Simulation summary

AgCuMn2As2 (space group Pmm2, no. 25) by DFT-PBEsol → ρ 8.013 g/cm3, mean nearest-neighbor separation 2.452 Å, cell length a 3.658 Å, unit cell dimension b 3.659 Å, c-axis length 6.675 Å, average distance from the As site to its first coordination shell 2.385 Å
chalcopyrite ZnSnP2 (space group I-42d) by DFT-PBEsol → orientationally averaged effective hole mass (harmonic average) 0.144 m₀
GaS, 2D form, under an in-plane biaxial strain of +1.5% by DFT-PBEsol (remark: doubtful) → lowest ω_opt(Γ) (< 0 if imaginary) 81.37 cm^-1
GaAs, (001) biaxial strain, ε = -3% by revPBE → theoretical lowest direct bandgap 0.203 eV [experiment: unstrained GaAs (cubic, F-43m): band gap 1.42 eV (direct)]
elpasolite Cs2NaYCl6 by DFT-PBEsol → me* 1.36 m₀
MoVS4, 2D form, uniaxially strained in-plane by -1%, normal to a shortest lattice vector by DFT-r2SCAN → theoretical band gap 0.0 eV
SrRuO3 (space group Cmcm, no. 63), pressure: 5 GPa by DFT (LDA) (remark: doubtful: the k-mesh, or the interpolation on it, may be too coarse) → DOS(EF) 0.425 states/eV per atom
TiMoN2 (space group P63/mmc) by DFT-PBE → electronic DOS in a window of about ±0.2 eV centered on the Fermi energy 0.406 states/eV per atom
Sb3InSe2Te4, 2D form, uniaxially strained in-plane by -0.75%, normal to a shortest lattice vector by DFT-PBE → theoretical lowest direct bandgap 0.882 eV
Sr2ZrSnO6 (space group Fm-3m, no. 225) by DFT-r2SCAN → ΔE relative to P4/mbm 15.79 meV atom⁻¹
Pb2ZnF6 (space group I4/mmm, no. 139), pressure: 2.5 GPa by rVV10 → orientationally averaged effective hole mass (harmonic average) 1.187 m₀
CdZn2S3 (space group P3m1, no. 156), uniaxially strained by -3.6% along [1-100] by revPBE+D3(BJ) → me* 0.17 m₀
zinc-blende AlN, in the GaN lattice by r2SCAN+D3(BJ) → theoretical band gap 3.9 eV [experiment: unstrained AlN (zinc blende, F-43m): band gap 5.34 eV (indirect)]
Cs2BaSi4 (space group Ima2, no. 46) by HSE03 → theoretical lowest direct bandgap 1.607 eV
Sc2InAlO6 (space group P-6m2) by DFT-PBEsol → cell volume per atom 12 Å^3/atom
Li3SeS2 (space group P4/mmm, no. 123), pressure: 5 GPa by DFT-PBE → relative volume change -8.544 %
GaYN2 (space group P3m1, no. 156) by PET-OMAD-S (machine-learned potential) → cell volume per atom 15 Å^3/atom
In5AlP6 (space group Pm, no. 6), (001) biaxial strain, ε = -1% by HSE06@PBE → theoretical lowest direct bandgap 1.490 eV
TaReS4 (space group P-6m2, no. 187) by DFT-PBE (remark: doubtful: it includes the strain energy of another functional's geometry) → formation enthalpy -0.7 eV/atom
TaNbS5 (space group Imma, no. 74) by MACE-MPA-0 (machine-learned potential) → lowest ω_opt(Γ) (< 0 if imaginary) -115.3 cm^-1
Sr3CaMn4O12 (space group C2, no. 5) by PBE+U → maximum atom-resolved spin moment 3.230 Bohr magnetons
Li2WO3 (space group C2/c) by DFT-PBE → cell volume per atom 9 Å^3/atom
NiO, sheet, on the lattice of SnO by DFT-PBEsol → magnetic moment per atom 0.3 μ_B/atom
delta′-Ti2N (space group I41/amd, no. 141), (001) biaxial strain, ε∥ = -2.4%, ε⊥ = 0 by PET-MAD-S 1.6 (machine-learned potential) → strain energy per atom 22.79 meV atom⁻¹, average in-plane normal stress (+ tensile, − compressive) -12.85 GPa